Computed values

scalar-relativistic CCSD(T) gives an isolated neutral Sr–Re atom pair (lowest electronic state found, head-on collision, by centre-of-mass energy) (remark: not checked against measurements; lacks spin-orbit coupling, which matters here) a distance of closest approach at 1 eV of 2.397 Å, a distance of closest approach at 3 eV of 1.988 Å, a distance of closest approach at 10 eV of 1.704 Å, a distance of closest approach at 30 eV of 1.455 Å and a distance of closest approach at 100 eV of 1.182 Å.
PBEsol gives S-doped Σ9 (114)[11̄0] symmetric tilt grain boundary of fcc Rh (one solute atom per 1.23 nm²) (remark: the same calculation in r2SCAN missed its lab check) a solute segregation energy to the lowest-energy site from a substitutional site in bulk Rh (negative if bound) of -0.95 eV.
r2SCAN-D4//rev-vdW-DF2 gives gaseous AlC6H16N in the saturated vapor over solid Al2(NiPr2)2H4 (molecular crystal, space group C2/c, 2 formula units per primitive cell) (remark: the same calculation in rev-vdW-DF2 missed its lab check on differences between like compounds; melting and decomposition are ignored; this method overstates metal-organics' vapor pressures, on average over tenfold; a very soft mode may overstate the entropy and pressure) a mole fraction in the saturated vapor at a total pressure of 1 Torr of 3.5e-06.
optB88-vdW//rev-vdW-DF2 predicts that the reaction WBr5* + Zn* → WBr4* + ZnBr* on W(110) (remark: this method puts whole depositions too far uphill) has a surface reaction energy ΔE, each adsorbate in its own cell of -0.64 eV.
DD-PBE0 on HSE06 geometries predicts that platinum in an interstitial position in beta-Si₃N₄ [P6₃/m, hexagonal] (charge -1, spin 1/2, about C3h symmetry, nucleus: Si with 4 N at 1.76 to 1.78 Å, 2.58 Å from the atom with the most spin, mean of 3 alike) (remark: this charge is never the stable one) has a N↑ − N↓ in the atom's Voronoi cell of 0.032 electrons.
LAK on r2SCAN geometries gives an O atom (bonded to 2 In and 2 Zn; 3.15 Å from the defect) at interstitial H (charge +1; as a hydroxyl; nearest metals Zn at 2.4 Å, In at 2.7 Å, In at 2.7 Å, In at 2.7 Å and Ga at 3.4 Å) in amorphous 3:1:2 indium-gallium-zinc oxide (remark: such values missed their lab check; a learned potential made the glass) a nuclear quadrupole coupling constant C_Q of ¹⁷O of -1.42 MHz.
HSE06 on r2SCAN geometries predicts that an O atom (neighbours Ga at 1.85 Å (which has 4 O), Ga at 1.87 Å (4 O), Ga at 1.98 Å (3 O); 2.47 Å from the defect) at an O vacancy (charge +1; the missing O was bonded to 3 Ga; nearest metals Ga at 1.6 Å, Ga at 2.8 Å, Ga at 2.9 Å, Ga at 3.2 Å and Ga at 3.3 Å) in amorphous Ga₂O₃ (remark: not checked against measurements; a learned potential made the glass; this form is never the stable one in HSE06) has a ¹⁷O isotropic hyperfine coupling constant of -141 MHz, a smallest-magnitude principal component of the oxygen-17 hyperfine interaction of -129 MHz, a ¹⁷O hyperfine coupling Ayy (intermediate-magnitude principal value) of -129 MHz and a largest-magnitude ¹⁷O A-tensor principal component of -166 MHz.
ωB97X-D3(BJ) gives gaseous CoOI2⁻ (quintet, anion of: diiodooxocobalt) a charge on the Co atom from Hirshfeld population analysis (HPA) of 0.20 e, a charge on the O atom from Hirshfeld population analysis (HPA) of -0.40 e, a Hirshfeld charge per I atom of -0.40 e, a Hirshfeld Nα − Nβ for the Co atom of 2.75, a Hirshfeld Nα − Nβ for the O atom of 0.96 and a Hirshfeld spin population on each I atom of 0.14.